crystal; symmetry; case; method; remark; result
Hf3Au5; P4/mmm; -; DFT-PBEsol; without LO-TO splitting; maximum zone-center phonon frequency (no LO-TO splitting) 153 cm^-1
monoclinic MgCd2ZnO4; P2/m; -; DD-RSH-CAM; -; "calculated maximum gap around the Fermi energy 2.969 eV; calculated energy separation between the highest filled and lowest empty states 2.969 eV"
triclinic Hf5Ti2C7; P-1; Zr on the Hf site (site 3 of 3), 1 in 10; DFT-HSE06; -; substitution energy 0.12 eV
tetragonal RbAgC2(110) surface; P4/mmm; 15.8 Å film; r2SCAN+rVV10; -; conduction band minimum below the vacuum level 2.43 eV
Nb3Mo9S6AsSe17; P31m; -; HSE06+D3(BJ); -; DOS near EF (about ±0.4 eV) 0.262 states/eV per atom
trigonal HfWSi2C4; P3m1; -; DFT-PBEsol; -; DOS near EF (about ±0.4 eV) 0.355 states/eV per atom
CrHfCN; Cm; -; DFT-PBEsol; -; maximum local spin moment 1.852 μ_B
hexagonal SrAgP(11-20) surface; P63/mmc; 6.5 Å film; HISS; -; conduction band minimum below the vacuum level 3.53 eV
monoclinic Mg3Cd2HgS6; Cm; neutral Cd vacancy (site 2 of 2), 36-atom cell, from the pure elements; DFT-r2SCAN; -; formation enthalpy 4.72 eV
monoclinic Ga4AlAsSb4; Cm; -; DFT-PBEsol; doubtful: the gap is so narrow that the bands may be crossed or inverted; calculated E_gap 0.14 eV
monoclinic Sc6Se5(010) surface; C2/m; 11.3 Å film; DFT-PBEsol; -; surface energy γ 0.96 J/m²
tetragonal CaLa2CBi; P4/mmm; -; DFT-HSE06; -; DOS near EF (about ±0.4 eV) 0.398 states/eV per atom
triclinic CaV4O8; P1; neutral O vacancy (site 7 of 8), 26-atom cell; DFT-HSE06; -; "DOS near EF (about ±0.4 eV) 0.004 states/eV per atom; net magnetic moment of the simulation cell (spin only) 14 μ_B; maximum local spin moment 1.601 μ_B"
tetragonal HfGeTe(100) surface; P4/nmm; 7.7 Å film; DFT-r2SCAN; -; DOS near EF (about ±0.2 eV) 0.190 states/eV per atom
tetragonal La8Sn5Te; I-4; neutral La vacancy (site 1 of 2), 28-atom cell; DFT-HSE06; -; DOS near EF (about ±0.4 eV) 0.481 states/eV per atom
CaNbRh2; P4/mmm; -; DFT-r2SCAN; -; "unit cell dimension a 3.173 Å; unit-cell edge length c 7.302 Å; density 7.651 g/cm3; mean distance to the closest neighbouring atom 2.789 Å; minimum nearest-neighbour distance 2.671 Å"
monoclinic Cd5STe4(010) surface; Cm; 6.8 Å film; N12; -; ionization energy 5.12 eV
rhombohedral TiNbMo4Ru2(10-10) surface; R-3m; 6.4 Å film; DFT-r2SCAN; -; surface energy γ 2.72 J/m²
cubic CoAsTe(001) surface; P213; 5.9 Å film; SCAN+rVV10; -; ionization energy 5.00 eV
Nb3S4; P63/m; Rh substituting for Nb, 1 in 12; DFT-PBEsol; -; DOS near EF (about ±0.4 eV) 0.438 states/eV per atom
tetragonal Zr2AuZn; P4/mmm; neutral Zn antisite on the Au site, 32-atom cell, from the pure elements; PET-OMat-S (machine-learned potential); -; formation enthalpy 0.53 eV
monoclinic Hf2Pt3S7Se3; Cm; two-dimensional (2D) nanosheet, 1 layer; r2SCAN+D3(BJ); -; ΔEf -0.86 eV atom⁻¹
rhombohedral CoPdNi2(11-20) surface; R3m; 3.8 Å film; DFT-HSE06; doubtful: the run may have ended in a false, metastable or unconverged electronic or spin state; work function 4.37 eV
TiRu2Ni3Al4; -; slab cut parallel to the (110) plane, about 8 Å thick; MS-PBEl; -; DOS near EF (about ±0.2 eV) 0.557 states/eV per atom
monoclinic Zn2Ga2Al3; C2/m; -; DFT (LDA); -; DOS near EF (about ±0.2 eV) 0.374 states/eV per atom
Zr3Fe2Cu; -; slab cut parallel to the (110) plane, about 9 Å thick, with Au for the outermost Cu; WC; -; DOS near EF (about ±0.2 eV) 0.842 states/eV per atom
monoclinic CaY5Se6(010) surface; C2/m; 18.1 Å film; DFT-PBEsol; -; surface energy γ 1.04 J/m²
tetragonal Sc5Bi4Te; I4/m; neutral O interstitial defect, 30-atom cell; DFT-HSE06; -; DOS near EF (about ±0.4 eV) 0.175 states/eV per atom
tetragonal BaAuZnGa2; I-4m2; -; N12; doubtful: it includes the strain energy of another functional's geometry; ΔEf -0.38 eV atom⁻¹
monoclinic K2OsBr6(110) surface; C2/m; 17.6 Å film; DFT-r2SCAN; -; surface energy γ 0.08 J/m²
monoclinic YSc3Al4O12; Pm; -; SevenNet-0 (machine-learned potential); -; cell volume per atom 9.8 Å³ per atom
MgScIr4Ga2; P4/mmm; neutral Mg vacancy, 32-atom cell, from the pure elements; MS1; doubtful: it includes the strain energy of another functional's geometry; formation enthalpy 3.18 eV